When Al₃B₄P₅As₂ (space group Imm2) (+1.5% biaxial strain in the (010) plane, other dimensions held) is calculated with r2SCAN, the mean nearest-neighbour (NN) spacing is 2.171 Å, the minimum first-shell coordination distance d_min of Al is 2.312 Å and the largest Al–ligand distance in the first coordination shell is 2.405 Å.

When Li₃Pd₇ (space group C2/m) (on the lattice of Ni7Li3) is calculated with PBEsol, the mean nearest-neighbour (NN) spacing is 2.269 Å and the avg. NN distance at the Pd site (12 neighbors) is 2.492 Å.

We ran r2SCAN on Pt₂PdSi₄ (space group R3̄m) (-2.4% biaxial strain in the (0001) plane, other dimensions held) and found that its mean nearest-neighbour (NN) spacing is 2.443 Å, its minimum first-shell coordination distance d_min of Si is 2.373 Å and its largest Si–ligand distance in the first coordination shell is 2.627 Å.

We ran HSE06 on ordered Mg₀.₈Zn₀.₂S₀.₂Se₀.₈ (space group P1) (-3% uniaxial strain along [001], other dimensions held) and found that its mean nearest-neighbour (NN) spacing is 2.445 Å, its minimum first-shell coordination distance d_min of S is 2.354 Å and its largest S–ligand distance in the first coordination shell is 2.444 Å.